Computed values

Compound, Symmetry, Case, Functional, Remark, Lowest principal elastic dipole moment at charge +1 and E_F = E_v (positive sign: defect expands the lattice) [eV], "Intermediate principal value of the elastic dipole tensor (positive = expansive) for charge state +1, Fermi level at the VBM [eV]", "Largest eigenvalue of the defect force-dipole tensor at charge +1, with the Fermi level at the valence band edge (positive when the defect expands the lattice) [eV]"
monoclinic GaInO4Zn, P2/m, "defect pair of an O interstitial and an Al-for-Zn substitution, ordered cation sublattice, most stable configuration taken separately for each charge state", hybrid DFT (HSE06), not checked against measurements, 5.2, 7.0, 15.3